Computed values

Within r2SCAN, rhombohedral HfSn(BO3)2 (R-3) is found to have a crystal density of 5.72 g/cm³, an E_compound − E_competing phases of 66 meV atom⁻¹ and an atomization energy per atom of 6.55 eV per atom.

tetragonal Li4Ga2GeAs2 (I-4m2) was studied in r2SCAN, where its crystal density equals 4.05 g/cm³, its E_compound − E_competing phases equals 13 meV atom⁻¹ and its atomization energy per atom equals 2.98 eV per atom.

triclinic TlTm2SCl5 (P-1) was studied in PBE, where its crystal density equals 4.60 g/cm³ and its E_compound − E_competing phases equals -1 meV atom⁻¹.

trigonal Ti2CrH6 (P-3m1) was studied in PBE, where its crystal density equals 4.19 g/cm³, its E_compound − E_competing phases equals 20 meV atom⁻¹, its atomization energy per atom equals 3.45 eV per atom and its D(EF) equals 0.30 per eV per atom.

Within r2SCAN, tetragonal RbNbO3 (P4mm) is found to have a crystal density of 4.64 g/cm³, an E_compound − E_competing phases of 19 meV atom⁻¹ and an atomization energy per atom of 5.85 eV per atom.

Within r2SCAN, hexagonal NaCoGeO4 (P-6) (spin polarization neglected) is found to have a crystal density of 5.57 g/cm³ and an atomization energy per atom of 4.68 eV per atom.

Within r2SCAN, Cs2KFe3F12 (C2/m) is found to have a crystal density of 3.86 g/cm³, an E_compound − E_competing phases of 1 meV atom⁻¹ and an atomization energy per atom of 4.32 eV per atom.

hexagonal BaNiO3 (P63mc) was studied in PBE, where its crystal density equals 5.92 g/cm³, its E_compound − E_competing phases equals -102 meV atom⁻¹ and its atomization energy per atom equals 4.89 eV per atom.

Within r2SCAN, cubic HgSiO2 (Fd-3m) is found to have a crystal density of 7.95 g/cm³, an E_compound − E_competing phases of 237 meV atom⁻¹ and an atomization energy per atom of 4.73 eV per atom.

MgAu6Ga2 (P-62m) was studied in PBE, where its crystal density equals 14.11 g/cm³, its E_compound − E_competing phases equals 76 meV atom⁻¹, its atomization energy per atom equals 2.99 eV per atom and its D(EF) equals 0.22 per eV per atom.

Within PBE, Mn2RuPt (Fm-3m) is found to have a crystal density of 11.94 g/cm³, an E_compound − E_competing phases of 121 meV atom⁻¹, an atomization energy per atom of 5.14 eV per atom and a D(EF) of 1.10 per eV per atom.

monoclinic ZrTe3 (P21/m) was studied in rev-vdW-DF2, where its crystal density equals 6.76 g/cm³, its E_compound − E_competing phases equals -28 meV atom⁻¹ and its D(EF) equals 0.31 per eV per atom. Measurements on ZrTe3 (P21/m) find a density of 6970 kg/m³.

trigonal ZrSnCl6 (P-31c) was studied in r2SCAN, where its crystal density equals 2.80 g/cm³, its E_compound − E_competing phases equals -4 meV atom⁻¹ and its atomization energy per atom equals 3.84 eV per atom.

Dy2Pt2In (P4/mbm) was studied in PBE, where its crystal density equals 12.39 g/cm³, its E_compound − E_competing phases equals 21 meV atom⁻¹ and its D(EF) equals 0.61 per eV per atom.

Within r2SCAN+D4, monoclinic HI (C2/c) is found to have a crystal density of 3.63 g/cm³. In the lab, HI (phase not stated) shows a density of 3.58 g/cm³ (corrected to 0 K).

trigonal Mg3Ge2H6Cl8 (P-3) was studied in r2SCAN+rVV10, where its crystal density equals 2.09 g/cm³, its E_compound − E_competing phases equals 47 meV atom⁻¹ and its atomization energy per atom equals 3.17 eV per atom.

Within r2SCAN, rhombohedral Na2MnH2O (R3m) is found to have a crystal density of 2.65 g/cm³, an E_compound − E_competing phases of 1 meV atom⁻¹ and an atomization energy per atom of 3.00 eV per atom.

tetragonal CaI2 (I41/amd) was studied in r2SCAN+rVV10, where its crystal density equals 3.94 g/cm³, its E_compound − E_competing phases equals 57 meV atom⁻¹ and its atomization energy per atom equals 3.50 eV per atom. In experiments on CaI2 (P-3m1), the cohesive energy is 221.3 kcal/mol. In experiments on CaI2 (hexagonal, P-3m1), the density is 3.96 g/cm³.

tetragonal BiOI (P4/nmm) was studied in r2SCAN+rVV10, where its crystal density equals 7.94 g/cm³, its E_compound − E_competing phases equals -45 meV atom⁻¹ and its atomization energy per atom equals 3.38 eV per atom. As measured, BiOI (P4/nmm) has a density of 7.922 g/cm³ (tetragonal, 298 K).

tetragonal LaAuGa (I41md) was studied in r2SCAN, where its crystal density equals 9.11 g/cm³ and its D(EF) equals 0.859 per eV per atom.

monoclinic Na2Ni3O6 (C2/m) was studied in r2SCAN+U, where its crystal density equals 4.63 g/cm³ and its E_compound − E_competing phases equals -4 meV atom⁻¹.

Within r2SCAN, YCuSe2 (P3m1) is found to have a crystal density of 5.58 g/cm³ and an atomization energy per atom of 4.69 eV per atom. When YCuSe2 (trigonal, P-3) is measured, the density is 5.57 g/cm³ (X-ray).

rhombohedral HoThSe2 (R-3m) was studied in r2SCAN, where its crystal density equals 9.32 g/cm³ and its D(EF) equals 0.571 per eV per atom.

tetragonal Zr3Cr4Ge4 (I4/mmm) was studied in r2SCAN, where its crystal density equals 6.88 g/cm³, its atomization energy per atom equals 4.71 eV per atom and its D(EF) equals 0.406 per eV per atom.

triclinic Hf4TaNb3O18 (P1) (spin polarization neglected) was studied in r2SCAN+rVV10, where its crystal density equals 9.18 g/cm³ and its atomization energy per atom equals 7.49 eV per atom.

trigonal SrAlSn (P3m1) was studied in r2SCAN, where its crystal density equals 4.42 g/cm³, its E_compound − E_competing phases equals 17 meV atom⁻¹, its atomization energy per atom equals 3.40 eV per atom and its D(EF) equals 0.24 per eV per atom.

cubic MnCuBe2 (Fm-3m) was studied in r2SCAN, where its crystal density equals 5.57 g/cm³, its atomization energy per atom equals 3.76 eV per atom and its D(EF) equals 0.344 per eV per atom.

orthorhombic NaLi2In3Sn3 (Imm2) was studied in r2SCAN, where its crystal density equals 5.16 g/cm³, its atomization energy per atom equals 2.63 eV per atom and its D(EF) equals 0.026 per eV per atom.

Within r2SCAN, Cs2PtAs2 (Cmcm) is found to have a crystal density of 5.57 g/cm³, an E_compound − E_competing phases of -24 meV atom⁻¹ and an atomization energy per atom of 3.21 eV per atom.

Within r2SCAN, hexagonal ThNiSi (P63/mmc) is found to have a crystal density of 9.07 g/cm³, an E_compound − E_competing phases of 12 meV atom⁻¹, an atomization energy per atom of 5.91 eV per atom and a D(EF) of 0.71 per eV per atom.

monoclinic NaLaCoWO6 (P21) was studied in r2SCAN+U, where its crystal density equals 6.86 g/cm³ and its E_compound − E_competing phases equals -10 meV atom⁻¹.

Within r2SCAN, trigonal CsLiMg2Bi2 (P-3m1) is found to have a crystal density of 5.14 g/cm³, an E_compound − E_competing phases of 31 meV atom⁻¹ and an atomization energy per atom of 2.26 eV per atom.